Computed values

At the PBEsol level, substitutional Zn on the Co site (ZnCo) in FeSi-type CoSi (remark: not checked against measurements) shows a P_min, lowest principal value of the elastic dipole tensor P_ij (P > 0 for expansion) of 7.0 eV, a middle principal value of the elastic dipole tensor P_ij (positive = expands the crystal) of 7.0 eV and a largest principal value of the elastic dipole tensor (positive for lattice expansion) of 10.3 eV.